Simulation summary

According to transition-state theory on r2SCAN+rVV10 (no better than guessing on published processes), the initial uptake of bis(ethylcyclopentadienyl)ruthenium after the inhibitor 1,3-dimethylimidazol-2-ylidene (100 Pa; a layer with a one-molecule gap in each cell wherever it stays) on uncovered Cu(111) compared with a SiOCH surrogate, methylated amorphous SiO2 carrying 2.8 Si-bound CH3 and 1.4 OH per nm² (P_prec = 10 Pa) (remark: this method missed its lab check on sticking probabilities; first steps on ideal surfaces, not a film's selectivity; one patch of a glass that a learned potential made; the limits are for a further step that takes 1 s or no time; the slab may have a lower form; this approach missed its lab check on selectivity; uptake on Cu(111) is rough; uptake on SiOCH may be too high) has a lower bound on the base-10 logarithm of the uptake rate on Cu(111) relative to SiOCH at 150 °C of 6.1 and an upper end of the range of log10(rate on Cu(111) / rate on SiOCH) for uptake at 150 °C of 10.0.